Simulation summary

Task: estimate the PBEsol result for the (10-10) facet of Sc-Au-Cu-Zn compound Sc3Au2CuZn3 (space group P-62m, No. 189) (12.2 Å thick).
Answer: density of states within about 0.2 eV of the Fermi level 0.803 states/eV per atom